InGaZnO4 in the amorphous state, O atom (bonded to 3 In; 2.58 Å from the defect) at an O vacancy holding one H (charge -1; as H on metal; the missing O was bonded to 1 In, 1 Ga and 1 Zn; nearest metals Ga at 1.4 Å, In at 1.7 Å, Zn at 2.2 Å, Zn at 3.3 Å and In at 3.5 Å) by LAK on r2SCAN geometries (remark: such values missed their lab check; a learned potential made the glass; metals trap two of the electrons, and in HSE06 such forms are almost never as stable as charge +1) => ¹⁷O NMR quadrupolar coupling parameter C_Q 4.89 MHz
the reaction CF2* → CF* + F* on Ru(0001) precovered with 3.9 C per nm², 1.02 nm² cell by optB88-vdW//rev-vdW-DF2 (remark: the same calculation in rev-vdW-DF2 missed its lab check on clean surfaces' barriers; the search may have missed a lower arrangement of the layer) => forward activation barrier from the adsorbed reactant 0.21 eV, transition-state energy relative to the separately adsorbed products 0.81 eV, difference in gas-referenced transition-state energy between the covered and clean surfaces (covered − clean) 0.22 eV